According to HSE06, oxygen vacancy in TiN(111)/a-HfO2/TiN(111) stack (+5.2 O/nm²) (1.6 angstrom from the electrode's outer atomic plane at interface no. 2, bonding partners 3 Hf and 3 Ti, 8.6×10¹³ per square centimetre) (remark: one site in one model; run without spin; not checked against measurements) has a formation energy with EF at the electrode Fermi level, relative to O2 molecules of 4.98 eV, an energy cost of moving oxygen from this site to an interstitial site deep in the electrode (negative when favourable) of 5.98 eV and an oxygen scavenging energy of this site, with the O filling an existing N vacancy of the electrode (negative = favorable) of 0.57 eV.